r2SCAN gives Mg7Mn5V4O16 (P-4m2) an energy of formation of -2.42 eV/atom. r2SCAN gives InHf3N5 (P-1) an energy of formation of -1.43 eV/atom. r2SCAN gives Li2Ti3Bi2Te2 (P-3m1) an energy of formation of -0.59 eV/atom. r2SCAN gives InAl3O6 (Pna21) an energy of formation of -2.87 eV/atom. r2SCAN gives ZnWSiN4 (Pm) an energy of formation of -0.62 eV/atom. r2SCAN gives Pd7Se4 (P21212) an energy of formation of -0.30 eV/atom. r2SCAN+rVV10 gives Y2C3Sb (Cm) an energy of formation of -0.59 eV/atom. r2SCAN+rVV10 gives BiSc2AlTe5 (P21/m) an energy of formation of -0.96 eV/atom.